{"compound": "(001)-oriented anatase TiO2 after surface hydroxylation (4.7 × 10¹⁴ terminal OH groups/cm²)", "system": "S atom (in C2H5S; bonded to C, and to Ti of the surface; accepting an H bond from O) of the adsorbed product of the step OH* + EtSH → SEt* + H2O, 0.78 nm⁻² coverage", "method": "PBEsol ΔSCF on r²SCAN+rVV10 geometries", "remark": "its lab check passed, but had no case like this; the real surface's full reconstruction is left out; the product may have lower forms", "EB(S 2p3/2) (adsorbate-free surface E_vac = 0, calibrated to one experimental line) [eV]": 167.14}
{"compound": "gaseous NiF⁻", "system": "triplet, anion of: nickel monofluoride", "method": "ωB97X-D3(BJ)", "remark": "a ground state's spin is unsure", "Ni–F separation [Å]": 1.852}
{"compound": "gas-phase dissociation Hf(CH2SiMe3)Cl3⁺ (rearranged) → HfCl3 + CH2SiMe3⁺ (rearranged)", "method": "ωB97M-V//ωB97X-D3(BJ)", "remark": "not checked against measurements", "ΔE_diss(0 K) [eV]": 0.93}
{"compound": "amorphous indium gallium zinc oxide with an atomic ratio of In:Ga:Zn = 5:1:6", "system": "O atom (neighbours Zn at 1.96 Å (which has 4 O), Zn at 2.02 Å (4 O), In at 2.09 Å (4 O), Zn at 2.10 Å (4 O); 2.3 Å from the defect) at an O vacancy (charge 0; the missing O was bonded to 2 In and 2 Zn; nearest metals Zn at 2.1 Å, In at 2.3 Å, Zn at 2.3 Å, In at 2.5 Å and Zn at 2.9 Å)", "method": "r2SCAN", "remark": "not checked against measurements; a learned potential made the glass; it may ionize in a larger cell; with the core hole its sign may differ", "initial-state O 1s core-level shift (CLS) from the mean O binding energy in the defect-free film [eV]": 0.48, "initial-state O 1s core-level shift (CLS) from the same atom's binding energy in the pristine structure [eV]": 0.75}
{"compound": "LaPd2Ga", "space_group": "Pnma", "system": "r2SCAN structure, axes c < b < a", "method": "r2SCAN", "resistivity–mean free path product for transport along a, constant-λ approximation [×10⁻¹⁶ Ω m²]": 27.9, "ρ₀λ product along b (constant mean free path approximation) [×10⁻¹⁶ Ω m²]": 19.4, "product of bulk resistivity and electron mean free path for current along c, with constant mean free path [×10⁻¹⁶ Ω m²]": 27.4, "ρλ (constant λ, from direction-averaged σ) [×10⁻¹⁶ Ω m²]": 24.2}
{"compound": "θ-CuAl2 grain boundary (asymmetric, 33°, planes (-7 7 -2)/(-5 5 -6))", "method": "r2SCAN", "remark": "not checked against measurements; may depend on the cell's size", "GB energy [J m-2]": 0.52}
{"compound": "pristine Mo(110)", "system": "Cl atom (bonded to 3 Mo of the surface; one of 2 alike) of reacted SiH2Cl2 (split into SiH2 (on Mo) and 2 × Cl (on Mo)), 0.89 nm⁻² coverage", "method": "RPBE ΔSCF on r²SCAN+rVV10 geometries", "remark": "its lab check passed, but had no case like this; other products may be lower", "Cl 2p3/2 binding energy (referenced to the Fermi level, calibrated to one measured line) [eV]": 199.38}
{"compound": "bare Cu(111)", "system": "HfI4 adsorbed on a full inhibitor layer of 3-hexyne (bound by hexyne → C6H9* + ½ H2; 2.7 per nm²), less one molecule per cell,, 1.48 nm² cell", "method": "r²SCAN+rVV10", "remark": "the inhibitors move aside, over an unknown barrier", "shortest distance from the molecule's Hf to the surface's Cu [Å]": 2.75, "shortest distance from the molecule's Hf to an inhibitor's C [Å]": 2.26, "Δz of the precursor's Hf from the undisturbed layer's top heavy atom, positive above it [Å]": -1.1, "adsorbate net charge from Bader analysis [e]": 0.10}
{"compound": "NH3 precursor or reactant on an unpassivated cubic TaN (100) surface, distorted", "system": "non-dissociative adsorption, θ = 0.65 nm⁻²", "method": "r²SCAN+rVV10", "remark": "the thin slab distorts; the surface is metastable, as it has a lower form", "net atoms-in-molecules (Bader) charge on the adsorbate [e]": 0.06, "work function shift upon adsorption [eV]": -0.43}
{"compound": "zinc-blende GeSi", "system": "substitutional gold impurity at the silicon site (Au_Si), ordered structure, -1 charge state, defect concentration 1×10²⁰ cm⁻³, electron-phonon scattering neglected", "method": "r²SCAN + T-matrix and Boltzmann transport", "remark": "this method missed its lab check on dopants that give free carriers; rough, as its electronic state depends on the k-points; the real, disordered material conducts heat much less well; sensitive to a small gap between the defect's levels", "lattice thermal conductivity κL at 200 K [W m⁻¹ K⁻¹]": 34.4, "lattice thermal conductivity κL at 400 K [W m⁻¹ K⁻¹]": 22.4, "lattice thermal conductivity κL at 600 K [W m⁻¹ K⁻¹]": 17.7}
{"compound": "wurtzite BeO", "space_group": "No. 186", "system": "substitutional silicon impurity at the beryllium site (Si_Be), neutral charge state, defect density 1×10²⁰ cm⁻³", "method": "HSE06 (partly with r²SCAN force constants) + T-matrix and Boltzmann transport", "remark": "the same calculation in r2SCAN missed its lab check", "average phonon-defect relaxation rate 1/τ at 3 THz, force-constant change only [ns⁻¹]": 28, "average phonon-defect relaxation rate 1/τ at 4 THz, force-constant change only [ns⁻¹]": 190, "average phonon-defect relaxation rate 1/τ at 6 THz, force-constant change only [ns⁻¹]": 170, "average phonon-defect relaxation rate 1/τ at 8 THz, force-constant change only [ns⁻¹]": 150, "average phonon-defect relaxation rate 1/τ at 12 THz, force-constant change only [ns⁻¹]": 130, "average phonon-defect relaxation rate 1/τ at 16 THz, force-constant change only [ns⁻¹]": 140}
{"compound": "Si(100)-(2×1), with one OH and one H on each dimer, and every OH on the same side of the row", "system": "etch step (*Si)2(*SiH)Si(OH) + HF(g) → (*Si)2(*SiH)SiF + H2O(g) (HF replacing OH), 1.18 nm² cell", "method": "ωB97M-V//r²SCAN+rVV10 with a CCSD(T) cluster correction", "remark": "r2SCAN+rVV10 missed its lab check on barriers", "intrinsic barrier from the adsorbed state [eV]": 1.02, "transition-state energy relative to the separated reactants [eV]": 0.38, "energy barrier of the back reaction from the adsorbed products [eV]": 1.09}
{"compound": "non-crystalline Al2O3 with 7.2 surface OH groups per square nanometer", "system": "inhibitor layer of iodoethane (bound by EtI + H* → C2H5* + HI), surface cell area 1.11 nm²", "method": "r²SCAN+rVV10", "remark": "this method missed its lab check on layers' densities and losses; one patch of a glass that a learned potential made; the slab has a lower form", "ΔE_rxn per added molecule, 0 → 0.9 nm⁻² [eV]": 0.25, "ΔE_rxn per added molecule, 0.9 → 1.8 nm⁻² [eV]": 0.35, "ΔE_rxn per added molecule, 1.8 → 2.7 nm⁻² [eV]": 0.29, "ΔE_rxn per added molecule, 2.7 → 3.6 nm⁻² [eV]": 0.33}
{"compound": "low-density amorphous InGaZnO4 (4.75 g/cm³)", "system": "O atom (neighbours Ga at 1.99 Å (which has 5 O), In at 2.01 Å (4 O), Zn at 2.02 Å (4 O); 2.78 Å from the defect) at interstitial H (charge -1; as H on metal; nearest metals Zn at 1.6 Å, In at 2.5 Å, Zn at 2.7 Å, Zn at 3.0 Å and In at 3.1 Å)", "method": "HSE06 ΔSCF on r²SCAN geometries", "remark": "not checked against measurements; a learned potential made the glass; usually not the lowest form at this charge; includes a lasting rearrangement of the glass; without the cell's charged background, about 0.2 eV higher per unit of positive charge", "ΔEB(O 1s) with respect to the pristine-film O average [eV]": -1.07}
{"compound": "Al2Sc", "space_group": "No. 227", "system": "vacant scandium site (Va_Sc)", "method": "LAK + defect scattering theory", "remark": "not checked against measurements", "residual resistivity increase per at.% of defects, dilute limit [μΩ cm per at.%]": 28.5}
{"compound": "hydroxylated α-cristobalite SiO2(101) (single silanols, 4.9 OH/nm²)", "system": "band of the rock of CH3 bonded to N (mixed with the bend of OH bonded to Si; umbrella of CH3 bonded to Si; the highest in wavenumber of 4 such; one mode per cell) at the reacting site after the step O-H* + SiMe2(NMe2)2 → O-SiMe2(NMe2)* + HNMe2, 1.6 nm² surface cell", "method": "PBEsol", "remark": "not checked against measurements; the product may have lower forms; rough, from few k-points", "sum of the two in-plane components of the infrared intensity per cell [km/mol]": 56}
{"compound": "Ga2O3 in the amorphous phase", "system": "O atom (of a hydroxyl; neighbours Ga at 1.87 Å (which has 4 O), Ga at 1.95 Å (5 O); H at 1.002 Å; 1.0 Å from the defect) at interstitial H (charge +1; as a hydroxyl; nearest metals Ga at 2.4 Å, Ga at 2.4 Å, Ga at 2.7 Å, Ga at 2.7 Å and Ga at 2.7 Å)", "method": "r²SCAN with half a core hole", "remark": "such values missed their lab check; a learned potential made the glass", "E_onset(with defect) − E_onset(without defect) for the same atom's O K-edge absorption [eV]": 1.88, "O K-edge XAS spectral centroid relative to that of the same atom in the absence of the defect [eV]": 1.38}
{"compound": "reaction Ir(C2H5)F5* + H* → IrF5* + C2H6* on the Ir(111) surface", "method": "r²SCAN+rVV10//rev-vdW-DF2", "remark": "the same calculation in rev-vdW-DF2 missed its lab check; the saddle is only one stage's, and another may be higher; DFT didn't follow the whole path; further bonds break past the saddle", "E_act vs. separately adsorbed reactants [eV]": 1.25}
{"compound": "the gas-phase dissociative electron attachment e⁻ + WClBr → WBr⁻ + Cl", "method": "PBE0-D3(BJ)//ωB97X-D3(BJ)", "remark": "not checked against measurements; a ground state's spin is unsure", "thermochemical threshold Eth(0 K) [eV]": 3.08}
{"compound": "CaZn2Al2", "space_group": "No. 139", "system": "relaxed using the r2SCAN functional", "method": "HSE06", "average carrier speed at the Fermi level [×10⁵ m/s]": 10.8}
{"compound": "oxygen vacancy with incorporated sulfur near the interface of amorphous SiO2 on amorphous InGaZnO4, model 2", "system": "a-InGaZnO4 side of interface 1, d = 2.3 Å", "method": "TASK", "remark": "one site in one model; a metastable level in HSE06; the glass itself may hold the carrier; includes a wider rearrangement of the stack; the same calculation in HSE06 missed its lab check", "trap energy ET − EV for the +2/+1 transition, with respect to the a-InGaZnO4 valence band [eV]": 1.90}
{"compound": "bare (10-10)-oriented wurtzite ZnO surface", "system": "etch step CH3F(g) → CH3 (on 1 O) + F (on 2 Zn) (CH3F breaking its C-F bond), cell area 1.34 nm²", "method": "HSE06-D3(BJ)//r²SCAN+rVV10", "remark": "not checked against measurements", "energy change on adsorption of the intact reactant (negative if bound) [eV]": -0.52, "energy of the product state with respect to the non-interacting reactants [eV]": -1.45}
{"compound": "RhAl", "space_group": "No. 221", "system": "freestanding (100) thin film (t = 3.13 nm), 21 atomic layers, Al-terminated on both sides, T = 300 K, transport along [010], projected onto atomic spheres", "method": "r2SCAN", "remark": "magnetic here, unlike the bulk, perhaps spuriously", "relative contribution of atomic layer 1 from the top (aluminum) to the ballistic conductance [%]": 2.8, "relative contribution of atomic layer 2 from the top (rhodium) to the ballistic conductance [%]": 13.5, "relative contribution of atomic layer 3 from the top (aluminum) to the ballistic conductance [%]": 0.7, "relative contribution of atomic layer 4 from the top (rhodium) to the ballistic conductance [%]": 7.9, "relative contribution of atomic layer 5 from the top (aluminum) to the ballistic conductance [%]": 0.6, "relative contribution of atomic layer 6 from the top (rhodium) to the ballistic conductance [%]": 7.8}
{"compound": "wurtzite GaN", "space_group": "No. 186", "system": "substitutional silicon impurity at the nitrogen site (Si_N), total magnetic moment 1 μB for q = 0 and 0 μB for q = -1", "method": "HISS + one-dimensional multiphonon theory with HSE06 coupling", "remark": "other routes probably dominate; such values missed their lab check badly, and real capture can be far faster", "electron-capture cross section of the 0 charge state at 300 K, direct multiphonon process [cm²]": 1.1e-24}